Calculated properties

Crystal	Symmetry	Case	Method	Remark	Result
Fe2Si	P-3m1	+0.5% biaxial strain in the (0001) plane	PBEsol	-	N(E) within ~0.2 eV of E_F 0.575 states/eV per atom; spin polarization around the Fermi energy 53.56 %; maximum local spin moment 2.558 Bohr magnetons; elastic strain energy 0.875 meV/atom; mean in-plane normal stress in the tension-positive convention 2.722 GPa
tetragonal CaTiNiAs2	I-4m2	-	r2SCAN-L	-	N(E) within ~0.2 eV of E_F 0.224 states/eV per atom
hexagonal CaPt3Cu2	P6/mmm	-	HSE06	doubtful	N(E) within ~0.2 eV of E_F 0.251 states/eV per atom
Ag2Zn	I4/mmm	+2.4% biaxial strain in the (100) plane	LAK	-	N(E) within ~0.2 eV of E_F 0.272 states/eV per atom; mean Fermi velocity ⟨v_F⟩ 12.06 10⁵ m/s
tetragonal BaCuGa	P4/nmm	-	r²SCAN	doubtful: it relaxed to a cell whose proportions differ from the given one's by over 8%	N(E) within ~0.2 eV of E_F 0.804 states/eV per atom; orientationally averaged unscreened plasma frequency 3.781 eV; ħω_p,ab 4.197 eV; Drude ħω_p (c-axis component) 2.770 eV; product of resistivity and electron mean free path, averaged over directions 15.79 10⁻¹⁶ Ω m²; resistivity–mean free path product in the basal plane 13.54 10⁻¹⁶ Ω m²
TaP	R3m	-	r2SCAN-L	-	N(E) within ~0.2 eV of E_F 0.488 states/eV per atom; mean Fermi velocity ⟨v_F⟩ 3.590 10⁵ m/s
tetragonal Ti4Cu	I4/m	-	vdW-DF-cx	-	N(E) within ~0.2 eV of E_F 1.494 states/eV per atom
cubic ScCu4In	F-43m	+0.8% strain applied along the [001] axis	PBEsol	-	N(E) within ~0.2 eV of E_F 0.111 states/eV per atom; elastic strain energy 0.413 meV/atom; uniaxial tensile stress (negative in compression) 1.169 GPa
Sc2Ag3	I4/mmm	-	GAM	-	N(E) within ~0.2 eV of E_F 0.891 states/eV per atom
tetragonal IrCuZn4	P4/mmm	-	PBEsol	-	N(E) within ~0.2 eV of E_F 0.319 states/eV per atom; orientationally averaged unscreened plasma frequency 6.082 eV; ħω_p,ab 6.085 eV; Drude ħω_p (c-axis component) 6.077 eV; product of resistivity and electron mean free path, averaged over directions 11.83 10⁻¹⁶ Ω m²; resistivity–mean free path product in the basal plane 11.82 10⁻¹⁶ Ω m²
LaPdZn2Al	Imm2	-	PBEsol	-	N(E) within ~0.2 eV of E_F 0.691 states/eV per atom; Voigt–Reuss–Hill shear modulus 21.44 GPa; VRH Young's modulus 59.47 GPa; orientationally averaged unscreened plasma frequency 5.162 eV; product of resistivity and electron mean free path, averaged over directions 10.21 10⁻¹⁶ Ω m²; Poisson's ratio (Voigt–Reuss–Hill average) 0.387
molybdenum (Mo)	-	(110) plane strained biaxially by +1.6%	HSE06	-	N(E) within ~0.2 eV of E_F 0.448 states/eV per atom; mean Fermi velocity ⟨v_F⟩ 9.451 10⁵ m/s
tetragonal YZnSn2	P4/nmm	(001) plane strained biaxially by +1%	r²SCAN	-	N(E) within ~0.2 eV of E_F 0.378 states/eV per atom; elastic strain energy 1.729 meV/atom; mean in-plane normal stress in the tension-positive convention 1.249 GPa
orthorhombic BaCu3O4	Cmmm	(010) plane strained biaxially by +3%	PBEsol+SOC	-	N(E) within ~0.2 eV of E_F 0.348 states/eV per atom; maximum local spin moment 0.201 Bohr magnetons; largest magnitude of the atomic orbital moment μ_L 0.038 Bohr magnetons
orthorhombic Nb2CoSi2	Immm	-	r²SCAN	-	N(E) within ~0.2 eV of E_F 0.599 states/eV per atom; orientationally averaged unscreened plasma frequency 3.661 eV; product of resistivity and electron mean free path, averaged over directions 13.34 10⁻¹⁶ Ω m²
Ba2AuTlO4	P4/mmm	on the lattice of Ba2AuInO4	PBEsol	-	N(E) within ~0.2 eV of E_F 0.037 states/eV per atom
Sc2Rh3In2	R-3m	-	HSE12s	-	N(E) within ~0.2 eV of E_F 0.399 states/eV per atom
AuPd	I41/amd	-	LAK	-	N(E) within ~0.2 eV of E_F 0.411 states/eV per atom
rhombohedral CrGeS2	R-3m	lattice parameters set to CrSnS2 values	LDA	-	N(E) within ~0.2 eV of E_F 0.630 states/eV per atom; mean Fermi velocity ⟨v_F⟩ 3.258 10⁵ m/s; spin polarization around the Fermi energy 77.27 %; maximum local spin moment 2.749 Bohr magnetons
hexagonal AuPt	P-6m2	-	LAK	-	N(E) within ~0.2 eV of E_F 1.227 states/eV per atom; mean Fermi velocity ⟨v_F⟩ 3.114 10⁵ m/s
rhombohedral Cu2MoBr6	R-3	(0001) plane strained biaxially by -1.2%	r2SCAN+D3(BJ)	-	N(E) within ~0.2 eV of E_F 0.543 states/eV per atom; spin polarization around the Fermi energy 98.39 %; maximum local spin moment 1.979 Bohr magnetons; elastic strain energy 1.587 meV/atom; mean in-plane normal stress in the tension-positive convention -0.890 GPa
tetragonal PtNi2Ge3	P4/mmm	-	r2SCAN+rVV10	-	N(E) within ~0.2 eV of E_F 0.436 states/eV per atom
hexagonal BaPd2Cu3	P6/mmm	-	HSE06	-	N(E) within ~0.2 eV of E_F 0.254 states/eV per atom
monoclinic GeTaSi2C3Sn	Cm	-	PBEsol	-	N(E) within ~0.2 eV of E_F 0.352 states/eV per atom; Voigt–Reuss–Hill shear modulus 49.03 GPa; VRH Young's modulus 131.6 GPa; Poisson's ratio (Voigt–Reuss–Hill average) 0.342; v_L (polycrystal) 5.659 km/s; isotropic aggregate V_S 2.773 km/s
1T-titanium(IV) selenide	-	+1.2% strain applied along the [1-100] axis	r2SCAN+D3(BJ)	-	N(E) within ~0.2 eV of E_F 0.226 states/eV per atom; mean Fermi velocity ⟨v_F⟩ 3.107 10⁵ m/s; elastic strain energy 1.135 meV/atom; uniaxial tensile stress (negative in compression) 1.328 GPa
orthorhombic Li2Pb	Cmcm	-	HSE06	-	N(E) within ~0.2 eV of E_F 0.219 states/eV per atom
tetragonal RuPt2RhAl2	P-4m2	-	r²SCAN	-	N(E) within ~0.2 eV of E_F 1.013 states/eV per atom; orientationally averaged unscreened plasma frequency 4.745 eV; ħω_p,ab 5.415 eV; Drude ħω_p (c-axis component) 2.986 eV; product of resistivity and electron mean free path, averaged over directions 9.323 10⁻¹⁶ Ω m²; resistivity–mean free path product in the basal plane 7.376 10⁻¹⁶ Ω m²
orthorhombic ordered Sr0.5Ca0.5Ir2Ge2	Cmmm	under biaxial strain of +1.5% in the (001) plane, other dimensions fixed	r²SCAN	-	N(E) within ~0.2 eV of E_F 0.252 states/eV per atom; elastic strain energy 6.920 meV/atom; mean in-plane normal stress in the tension-positive convention 3.815 GPa
tetragonal Nb2Co	I4/mmm	-	WC	-	N(E) within ~0.2 eV of E_F 1.011 states/eV per atom; mean Fermi velocity ⟨v_F⟩ 2.968 10⁵ m/s; spin polarization around the Fermi energy -14.49 %; maximum local spin moment 0.626 Bohr magnetons
HfWB2	Amm2	-	rev-vdW-DF2	-	N(E) within ~0.2 eV of E_F 0.172 states/eV per atom; mean Fermi velocity ⟨v_F⟩ 5.014 10⁵ m/s
orthorhombic Ru2CuAl3	Cmmm	-	HSE06	-	N(E) within ~0.2 eV of E_F 0.212 states/eV per atom; Voigt–Reuss–Hill shear modulus 118.5 GPa; VRH Young's modulus 294.8 GPa; Poisson's ratio (Voigt–Reuss–Hill average) 0.243; v_L (polycrystal) 6.896 km/s; isotropic aggregate V_S 4.018 km/s
cubic CoPtGe	F-43m	-	optB86b-vdW	-	N(E) within ~0.2 eV of E_F 0.588 states/eV per atom; mean Fermi velocity ⟨v_F⟩ 4.945 10⁵ m/s